{"formula": "clean AlN(10-10) slab", "case": "surface N atom (bonded to H and 3 Al; level with the adsorbate-free surface's top heavy atom) beside reacted H2S (split into SH (on Al) and H (on N)), coverage 1.08 per nm²", "xc": "PBEsol ΔSCF on r²SCAN+rVV10 geometries", "remark": "its lab check passed, but had no case like this; other products may be lower", "N 1s XPS binding energy referred to the vacuum level of the surface before adsorption and calibrated to a single measured peak [eV]": 402.45, "N 1s binding energy shift relative to the substrate peak [eV]": 1.10}
{"formula": "amorphous indium gallium oxide with an atomic In:Ga ratio of 1:1", "case": "In atom (bonded to 5 O and 1 H; to 6 O without the defect; 2.37 Å from the defect) at an O vacancy holding one H (charge +1; as H on metal; the missing O was bonded to 4 In; nearest metals In at 2.2 Å, In at 2.3 Å, In at 2.4 Å, In at 2.5 Å and In at 3.7 Å)", "xc": "HSE06 on r²SCAN geometries", "remark": "such values missed their lab check, which had only other elements; a learned potential made the glass", "¹¹⁵In quadrupolar coupling constant C_Q [MHz]": 299}
{"formula": "amorphous 2:2:1 indium-gallium-zinc oxide", "case": "O atom (neighbours Zn at 2.04 Å (which has 4 O), In at 2.06 Å (5 O), In at 2.25 Å (5 O), Zn at 2.27 Å (4 O); 2.63 Å from the defect) at interstitial H (charge -1; as H on metal; nearest metals Ga at 1.7 Å, Zn at 1.7 Å, In at 3.0 Å, Ga at 3.0 Å and In at 3.2 Å)", "xc": "LAK ΔSCF on r²SCAN geometries", "remark": "not checked against measurements; a learned potential made the glass; usually not the lowest form at this charge; includes a lasting rearrangement of the glass; without the cell's charged background, about 0.2 eV higher per unit of positive charge", "ΔBE(O 1s) relative to the O mean in the defect-free film [eV]": -0.31}
{"formula": "wet-etch step in which aqueous F⁻ breaks the Si-O bond of the SiO2 cluster model Si(OSiH3)F2-OSiH3", "case": "3 further explicit waters, etchant at 1 mol/L, associative path", "xc": "LC-ωPBE-D3(BJ)/SMD//B3LYP-D4", "remark": "this method missed its lab check", "G_rel of the reactant complex (RC) at 25 °C, with the infinitely separated reactants set to zero [kJ mol⁻¹]": 24.2, "Gibbs free energy at 25 °C of adduct intermediate Int1 referenced to the infinitely separated reactants [kJ mol⁻¹]": 0.6, "ΔG(separated reactants → transition state 2) for forming the Si–O bond at 25 °C [kJ mol⁻¹]": 24.6, "Gibbs energy ΔG of the 2nd intermediate (addition complex) relative to the infinitely separated reactants at 25 °C [kJ mol⁻¹]": 16.5, "ΔG(TS3, 3 H transfers) vs. separated reactants at 25 °C [kJ mol⁻¹]": 51.9, "Int3 adduct free energy vs. free reactants (25 °C) [kJ mol⁻¹]": 38.7}
{"formula": "SiCl2OC(CH3)(CHC(CH3)(O))_ad → SiClOC(CH3)(CHC(CH3)(O))_ad + Cl_ad on RuSi(110) (CsCl prototype, Ru/Si termination)", "xc": "RPBE//rev-vdW-DF2", "remark": "the saddle has no imaginary mode on a rigid slab", "forward barrier Ea,fwd, referenced to the adsorbed reactant [eV]": 0.67}
{"formula": "neon–yttrium neutral-atom pair in isolation", "case": "lowest electronic state found, relative to the separate atoms", "xc": "scalar-relativistic r²SCAN", "remark": "not checked against measurements", "interaction potential at an internuclear distance of 0.5 Å [eV]": 817.7, "interaction potential at an internuclear distance of 0.6 Å [eV]": 471.7, "interaction potential at an internuclear distance of 0.7 Å [eV]": 273.0, "interaction potential at an internuclear distance of 0.8 Å [eV]": 163.5, "interaction potential at an internuclear distance of 0.9 Å [eV]": 103.1, "interaction potential at an internuclear distance of 1 Å [eV]": 67.81}
{"formula": "CdI2-type rhodium ditelluride", "case": "r2SCAN structure", "xc": "LAK", "remark": "without dispersion, so weakly bound layers or chains may lie too far apart", "ρ₀λ product along a (constant mean free path approximation) [×10⁻¹⁶ Ω m²]": 11.9, "product of bulk resistivity and electron mean free path for current along c, with constant mean free path [×10⁻¹⁶ Ω m²]": 23.5, "resistivity-mean free path product ρλ in the constant-λ approximation (from the orientationally averaged conductivity) [×10⁻¹⁶ Ω m²]": 14.2}
{"formula": "perovskite SrTiO3 with 1 Ti replaced by Zr in a supercell of 4 formula units", "case": "(111) film clamped to the lattice of SrRuO3, space group P1", "xc": "r²SCAN+rVV10", "remark": "not checked against measurements; for one orientation of the dopants", "average Sr–ligand bond length [Å]": 2.717, "d_min of Sr bonds [Å]": 2.521, "Sr effective coordination number": 10.5, "largest Sr displacement magnitude u_max from ideal positions [Å]": 0.11, "average Zr–ligand bond length [Å]": 2.061, "d_min of Zr bonds [Å]": 2.050}
{"formula": "HF/Si(100) at a coverage of 3.4 HF per nm² (starting from the clean p(2×2) buckled-dimer surface)", "case": "recoil ejection of SiF from the surface, kick along the outward normal to the group SiF as a whole, which has 3 Si-Si bonds to the surface and whose Si lies 1.51 Å below the highest atom, 1.18 nm² cell at 0 K", "xc": "DFT-r2SCAN", "remark": "Bader's method divides the host's own bonds unreliably", "QTAIM charge of the kicked Si atom prior to the kick [e]": 0.78, "average QTAIM charge of the Si atoms directly bonded to it before the impulse [e]": 0.20}
{"formula": "hydroxylated alpha-phase Al2O3 (0001) with 15.3 × 10¹⁴ bridging OH groups per cm²", "case": "C atom (in C5HF6O2, which has no bond to the surface; bonded to O and 2 C; one of 2 alike) of reacted hexafluoroacetylacetone (enol) (split into C5HF6O2 (with no bond to the surface) and H (on O)), coverage 0.73 per nm²", "xc": "r²SCAN ΔSCF on r²SCAN+rVV10 geometries", "remark": "not checked against measurements; other products may be lower; less sure, as electrons probably drifted into a level that the hole pulls down", "C 1s binding energy shift relative to C bonded to O and 2 C in gas-phase Hhfac (heavy-atom neighbors at 1.23, 1.43 and 1.54 Å) [eV]": -2.82, "final-state (screening) part of the C 1s shift (relative to C bonded to O and 2 C in gaseous Hhfac, 1.23, 1.43 and 1.54 Å from its heavy neighbours) [eV]": -1.03}
{"formula": "adsorbed AlCl2F on Al-terminated Al3Ta(110)", "xc": "detailed balance with unit sticking on optB88-vdW//rev-vdW-DF2", "remark": "the same calculation in rev-vdW-DF2 missed its lab check on binding energies", "log10 of the rate constant for desorption in s⁻¹ at 200 °C": -7.6, "log10 of the rate constant for desorption in s⁻¹ at 300 °C": -3.3, "log10 of the rate constant for desorption in s⁻¹ at 400 °C": -0.3}
{"formula": "amorphous gallium zinc oxide with an atomic Ga:Zn ratio of 2:1", "case": "O atom (bonded to 3 Ga; 2.10 Å from the defect) at an O vacancy holding two H (charge +2; as one H on metal and a hydroxyl; the missing O was bonded to 3 Ga; nearest metals Ga at 1.6 Å, Ga at 2.0 Å, Ga at 2.7 Å, Ga at 3.4 Å and Ga at 3.4 Å)", "xc": "DFT-r2SCAN", "remark": "such values missed their lab check; a learned potential made the glass; includes a lasting rearrangement of the glass", "C_Q (e²qQ/h) of ¹⁷O [MHz]": 5.73, "EFG tensor asymmetry": 0.30}
{"formula": "c-boron nitride", "case": "V_N–V_B, charge +1, spin 1/2, about Cs symmetry, nucleus: B with 4 N at 1.50 to 1.60 Å, 3.04 Å from the atom with the most spin, mean of 2 alike", "xc": "DFT-HSE06", "remark": "in a test radical the isotropic part was over 25% off the all-electron value", "A(¹¹B) principal value (smallest in magnitude) [MHz]": -2.12, "boron-11 HFC principal value (second largest in magnitude) [MHz]": -3.76, "¹¹B principal hyperfine component Azz (largest in magnitude) [MHz]": -4.44, "core polarisation term of the ¹¹B isotropic HFCC [MHz]": 0.37}
{"formula": "aqueous-phase conversion of [Ga(H2O)6]³⁺ to [Ga(C3H5NO2S)(H2O)3]⁺ by uptake of C3H5NO2S²⁻ and loss of 3 H2O", "case": "ligand, in any protonation state: L-cysteinate", "xc": "ωB97M-V/C-PCM//B3LYP-D4 with no outer waters", "remark": "the same calculation in ωB97M-V/SMD missed its lab check", "log K for binding at 25 °C": 51.9}
{"formula": "alpha-quartz silicon dioxide", "case": "Au_Si, net spin 2 μB at charge +1 and 1 μB at charge 0", "xc": "DD-r²SCAN", "remark": "such values missed their lab check", "emission FWHM at 0 K for electron capture in charge state +1 [eV]": 0.56, "luminescence band width at 0 K for capture of a hole by the defect with charge 0 [eV]": 0.54}
{"formula": "clean Ir(111) surface", "case": "C atom (in CH3; bonded to 3 H, and to Ir of the surface) of the adsorbed product of the step SiMe3* → SiMe2* + Me* (earlier: SiMe3(NMe2) dissociates at its bond to NMe2), coverage 0.98 per nm²", "xc": "RPBE ΔSCF on r²SCAN+rVV10 geometries", "remark": "its lab check passed, but had no case like this; the product may have lower forms", "C 1s BE (vs. EF, one-point calibration to experiment) [eV]": 282.93}
{"formula": "C54 TiSi2(001) roughened by a compact island of about half a monolayer of its own atoms", "case": "157 Å² surface cell, with a the shortest axis and c the longest", "xc": "r²SCAN + Boltzmann transport", "remark": "this method missed its lab check on pure metals; the bare face reconstructs in this cell", "1 − p, with p the Fuchs specularity parameter (0 for specular reflection)": 0.753, "Δρ·d per surface, thick-film limit, averaged over current directions [μΩ cm nm]": 12.36, "resistivity increase due to surface scattering times film thickness, per surface, for thick films carrying current along [100] [μΩ cm nm]": 13.44, "resistivity increase due to surface scattering times film thickness, per surface, for thick films carrying current along [010] [μΩ cm nm]": 11.29}
{"formula": "aqueous cleavage of the Si-O bond of Si(OH)2-O in the ring Si(OH)2O(SiH2O)4 (a cluster model of SiO2) by water (helped by H3PO4)", "case": "3 further explicit waters, etchant at 1 mol/L, an alternative to the lowest path found, associative path", "xc": "ωB97M-V/C-PCM//B3LYP-D4", "remark": "this method missed its lab check", "maximum Gibbs energy rise from the reactants or any minimum to a later transition state at 25 °C [kJ mol⁻¹]": 96.6}
{"formula": "gaseous BF2I⁺", "case": "doublet, cation of: difluoroiodoborane", "xc": "ωB97X-D3(BJ)", "zero point energy (ZPE) [eV]": 0.267}
{"formula": "unsupported 6-cation-layer HfO2 (100) slab cleaved from the tetragonal P42/nmc phase", "case": "indexed on a 3.6 × 3.6 × 5.2 Å cell, bare", "xc": "HSE06 on r²SCAN+rVV10 geometries", "remark": "not checked against measurements; the film left that phase as it relaxed, and what it became depends on the search; the k-mesh can miss a band edge", "average ionization potential of the two surfaces [eV]": 6.68, "average electron affinity (EA) of the top and bottom surfaces [eV]": 1.36, "calculated band-gap energy (counting any surface states) [eV]": 5.32}
{"formula": "amorphous form of Ga2O3", "case": "O atom (bonded to 3 Ga; 3.43 Å from the defect) at an O vacancy (charge +2; the missing O was bonded to 2 Ga; nearest metals Ga at 2.4 Å, Ga at 2.7 Å, Ga at 3.0 Å, Ga at 3.3 Å and Ga at 3.5 Å)", "xc": "LAK on r²SCAN geometries", "remark": "such values missed their lab check; a learned potential made the glass", "C_Q (e²qQ/h) of ¹⁷O [MHz]": 5.75}
{"formula": "the reaction SiHI3* → SiHI2* + I* on Ni/Si-terminated NiSi(010) (axes b < a < c)", "xc": "harmonic transition-state theory on r²SCAN+rVV10//rev-vdW-DF2", "remark": "the same calculation in rev-vdW-DF2 missed its lab check on barriers; a bond is so stretched that an adsorbate may be little more than its pieces; a reactant or product has no intact minimum", "300 °C reverse rate constant per site at unit coverages, log10(k/s⁻¹)": 11.1}
{"formula": "gaseous SiH2ClBr", "case": "name: bromochlorosilane", "xc": "ωB97M-V//ωB97X-D3(BJ)", "ΔE_relax (cation, neutral geometry → cation geometry) [eV]": -0.39}
{"formula": "amorphous 5:1:6 indium-gallium-zinc oxide", "case": "interstitial H (charge 0; as H on metal; nearest metals Zn at 1.7 Å, Zn at 1.8 Å, Ga at 2.9 Å, In at 3.0 Å and Zn at 3.1 Å)", "xc": "DFT-r2SCAN", "remark": "not checked against measurements; a learned potential made the glass; the structure isn't a minimum in HSE06; this form is never the stable one in HSE06", "In, Ga and H hyperfine-induced ESR width (SD of the full spectrum about its centre) [mT]": 13.0, "standard deviation of the complete electron paramagnetic resonance line shape from hyperfine coupling to all indium, gallium and hydrogen nuclei but the single largest contributor [mT]": 9.9, "normalized participation ratio of the spin density (~160-atom cell)": 0.112}
{"formula": "Ir_n cluster (n = 3) adsorbed on a 1T-phase PtSe2 monolayer", "case": "lowest form found, unreacted with the surface", "xc": "r²SCAN+rVV10", "remark": "this method missed its lab check; rests on an intact structure that is metastable against reacting with the surface", "Eb = [n E_adatom/slab − E_cluster/slab − (n − 1) E_slab]/n [eV]": 1.31, "single-atom removal energy, referenced to an isolated adatom on the surface [eV]": 2.41, "formation energy per atom with respect to bulk metal [eV]": 3.39, "Eb/n relative to isolated gas-phase atoms (positive = bound) [eV]": 4.19}
{"formula": "aqueous [CoF3(H2O)2]⁻", "case": "trigonal bipyramidal, quartet", "xc": "ωB97M-V/SMD//B3LYP-D4 with no outer waters", "intrinsic atomic orbital (IAO) charge of the Co atom [e]": 1.44, "mean partial charge per fluorine ligand in the intrinsic atomic orbital basis [e]": -0.85, "mean q_IAO per H₂O ligand [e]": 0.06, "IAO partial charge of the most positively charged hydrogen atom [e]": 0.429, "net spin population (α − β) on Co": 2.78}
{"formula": "amorphous 4:2:3 indium-gallium-zinc oxide", "case": "In atom (neighbours O at 2.02, 2.14, 2.19, 2.26 and 2.29 Å; H at 1.94 Å; nearest metal In at 3.07 Å; 1.94 Å from the defect) at an O vacancy holding two H (charge +2; as one H on metal and a hydroxyl; the missing O was bonded to 3 In and 1 Zn; nearest metals In at 2.0 Å, Zn at 2.1 Å, In at 2.3 Å, In at 2.7 Å and Ga at 3.1 Å)", "xc": "LAK on r²SCAN geometries", "remark": "such values missed their lab check, which had only other elements; a learned potential made the glass; the sign means little, as η is near 1", "¹¹⁵In quadrupolar coupling constant C_Q [MHz]": 215, "EFG tensor asymmetry": 0.91}
{"formula": "WSi2", "sg": "I4/mmm", "case": "slip by 1/2[1-11] on (110), between atomic planes 2.29 Å apart, under 2% compressive biaxial strain in the plane", "xc": "PBEsol on r²SCAN geometries", "remark": "not checked against measurements", "unstable stacking fault energy γ_usf with relaxation only normal to the slip plane [mJ/m²]": 2509}
{"formula": "a Ga dangling bond (backed by three As) near the interface of HfO2 on GaAs(110)", "case": "1.0 Å into the GaAs from interface 1, the upper (110) face of GaAs against HfO2, total charge 0, reaction: Ga• + H2 → Ga-H + H", "xc": "HISS", "remark": "one path at one site in one model; the H2 is bound to the site; the released atom ends up bonded, not free; an end point may not be fully relaxed; the products have a lower arrangement; not checked against measurements", "reverse energy barrier [eV]": 0.48, "reaction energy (negative = exothermic) [eV]": 0.30}
{"formula": "amorphous InGaZnO4 surface at a coverage of 6.9 OH per nm²", "case": "N atom (bonded to 2 C and Si, and to Ga of the surface) of intact adsorbed SiH(NMe2)3, coverage 0.86 per nm²", "xc": "r²SCAN on r²SCAN+rVV10 geometries", "remark": "one small patch, and a learned potential made the glass; the surface is metastable, as it has a lower form; at best metastable, as a reacted form is lower", "net Bader charge of the nitrogen atom in the ground state [e]": -1.44, "Bader charge of N with the core hole (hole charge included) [e]": -1.29, "screening electrons gained by the adsorbate with the core hole (Bader count, which overstates charge transfer)": 0.22}
{"formula": "the reaction Mo(NH2)F* → MoF* + NH2* on Mo/N-terminated β-Mo2N(001)", "xc": "RPBE//rev-vdW-DF2", "remark": "this method puts whole depositions too far uphill", "reaction energy at infinite separation of the adsorbed species [eV]": 0.42}
{"formula": "gaseous Si(OMe)2(OtBu)", "case": "name: (tert-butoxo)dimethoxosilicon", "xc": "PBE0-D3(BJ)//ωB97X-D3(BJ)", "remark": "not checked against measurements", "vertical ionization energy [eV]": 7.38, "IP_ad [eV]": 5.89, "vertical first electron affinity [eV]": 0.32, "adiabatic electron affinity (AEA) [eV]": 1.27, "VDE of the anion [eV]": 2.09}